Formula & Symmetry & System & Functional & Remark & Result \\
\hline
gas-phase reaction Ru(C2H5)Cp(CO)2 + cyclo[OSiH2OSiH2] → Ru(OSiH2OSiH2CH2CH3)Cp(CO)2 & - & second reactant: a molecular model of a siloxane ring of two Si; surface modeled: silica & ωB97X-D3(BJ) & - & Ru-C distance (reacting bond in the first reactant) 2.13 Å; Ru-C Mayer bond order (reacting bond in the first reactant) 0.91; Hirshfeld charge on the Ru in the first reactant 0.33 e; Si-O distance (reacting bond in the second reactant) 1.68 Å; Si-O Mayer bond order (reacting bond in the second reactant) 1.06; Hirshfeld charge on the Si at the reaction site in the second reactant 0.5 e \\
Cu2O(100) with 5.6 bridging OH per nm² (a model of copper's native oxide) & - & HfCl4 adsorbed on a full inhibitor layer of aniline (bound by aniline + OH* → C6H6N* + H2O; 4.2 per nm²), less one molecule per cell,, 1.43 nm² cell & transition-state theory on optB88-vdW//r²SCAN+rVV10 & not checked against measurements; with estimated vibrations & Arrhenius activation energy of molecular desorption (250 °C) 1.24 eV; log10 of the rate constant of molecular desorption in s⁻¹ (150 °C) 2.4; log10 of the rate constant of molecular desorption in s⁻¹ (250 °C) 5.3; log10 of the rate constant of molecular desorption in s⁻¹ (350 °C) 7.2 \\
beta-Si3N4 & P63/m & Si on N's site next to a vacancy of N, charge +1, spin 1/2, on the N site with 3 Si at a mean 1.73 Å and the N site with 3 Si at a mean 1.74 Å, about C1 symmetry, nucleus: Si with 3 N at 1.73 Å, with the most spin & r²SCAN on HSE06 geometries & the isotropic part lacks core polarization & isotropic ²⁹Si hyperfine coupling a -450 MHz; axial ²⁹Si hyperfine coupling b (A∥ = a + 2b) -34.1 MHz \\
amorphous oxide of In and Ga in the atomic ratio 1:1 & - & Ga atom (with a share of the trapped electrons; neighbours O at 1.90, 1.90, 2.02 and 2.18 Å; nearest metal In at 2.65 Å; 1.71 Å from the defect) at an O vacancy holding one H (charge -1; as H on metal; the missing O was bonded to 1 In and 2 Ga; nearest metals In at 1.5 Å, Ga at 1.7 Å, Ga at 2.7 Å, Ga at 3.5 Å and In at 3.7 Å) & r²SCAN & a learned potential made the glass; metals trap two of the electrons, and in HSE06 such forms are almost never as stable as charge +1 & gain of s electrons in the atom's sphere (relative to the same atom without the defect) 0.05 \\
InGaZnO$_4$ (amorphous, low density, 4.75 g/cm³) & - & metal with a share of the trapped electrons at interstitial H (charge -1; with two electrons trapped on metals) & r²SCAN & such values missed their lab check, which had only other elements; a learned potential made the glass; some sites may ionize in a larger cell; some sites include a lasting rearrangement of the glass; most sites are probably less stable than at charge +1 & size of the quadrupole coupling C_Q of ¹¹⁵In (mean over 32 sites where that is In) 316 MHz; size of the quadrupole coupling C_Q of ¹¹⁵In (lowest of 32 sites where that is In) 145 MHz; size of the quadrupole coupling C_Q of ¹¹⁵In (highest of 32 sites where that is In) 485 MHz; scatter (1σ) of the size of the quadrupole coupling C_Q of ¹¹⁵In (over 32 sites where that is In) 85 MHz; size of the quadrupole coupling C_Q of ¹¹⁵In (mean over the 6 sites where it's bonded to 2 O) 373 MHz; size of the quadrupole coupling C_Q of ¹¹⁵In (mean over the 17 sites where it's bonded to 3 O) 323 MHz \\
fluorinated monoclinic HfO2(-111), with 18.3 F per nm² & - & ligand transfer F* + BCl3 → Cl* + BFCl2, which hands Cl to a top Hf atom (originally bonded to 5 F and 3 O), 1.31 nm² cell & r²SCAN+rVV10 & this method missed its lab check on barriers; a lower path may exist; a surface atom is also pulled from its site; the starting site has a lower form; the surface is metastable, as it has a lower form & activation barrier (from the adsorbed state) 0.92 eV; transition-state energy (relative to the separated reactants) 0.47 eV; reverse barrier (from the adsorbed products) 0.57 eV \\
the product complex of the gas-phase abstraction WH2Cp2 + OH → WHCp2 + H2O & - & doublet & ωB97X-D3(BJ) & - & entropy at 298 K and 1 bar relative to the separated reactants -101.2 J/(mol K); total Hirshfeld charge on the first reactant's atoms 0.19 e; net spin population on the first reactant's atoms 1.00 \\
elementary step AlH(CH$_3$)* → Al(CH$_3$)* + H* at the Al/Co-terminated (110) surface of CoAl & - & - & RPBE//rev-vdW-DF2 & - & activation barrier from the adsorbed reactant 0.03 eV \\
gas-phase dissociative ionization e⁻ + Se(NH2)(OiPr) → Se(NH2) + OiPr⁺ (rearranged) + 2 e⁻ & - & - & PBE0-D3(BJ)//ωB97X-D3(BJ) & not checked against measurements & thermochemical threshold energy at 0 K 7.82 eV \\
adsorbate-free Si(100) with buckled Si-Si dimers in a p(2×2) arrangement & - & Ga atom (bonded to 3 C, and to Si of the surface) of intact adsorbed GaEt3, coverage 0.85 per nm² & HSE06 ΔSCF on r²SCAN+rVV10 geometries & not checked against measurements; at best metastable, as a reacted form is lower & core-level Ga 2p3/2 binding-energy shift (relative to Ga bonded to 3 C in gaseous GaEt3) -2.41 eV \\
Si substituting for W at the (211) twin boundary in C11b WSi$_2$ & - & one antisite atom per 0.85 nm² & GGA-PBEsol & not checked against measurements & Rice-Wang change in the work of separation per antisite atom (negative if embrittling) (antisite atom at its most stable site on either fracture surface) -2.33 eV \\
gaseous MnO(OH)2⁺ & - & triplet, cation of: dihydroxooxomanganese & ωB97M-V//ωB97X-D3(BJ) & the singlet is spin-contaminated, so the true gap is probably about twice this; a ground state's spin is unsure; spin-contaminated & electronic energy of the singlet relative to the triplet 0.38 eV \\